First-principles data

* CGe12Si3 in P3m1: BEEF-vdW DOS within ~0.4 eV of EF 0.074 states/eV per atom
* Na5Al2 in R-3m: SevenNet-0 (machine-learned potential) GH 5.73 GPa, VRH Young's modulus 15.22 GPa, elastic modulus C11 27.21 GPa, elastic modulus C12 11.72 GPa, elastic modulus C13 6.18 GPa, elastic modulus C33 30.02 GPa